Within PET-OMat-S (machine-learned potential), PuRu₃C (plutonium ruthenium carbide) (Pm3̄m, cubic) (remark: without LO-TO splitting) is found to have a highest Γ-point phonon frequency of 431 cm⁻¹.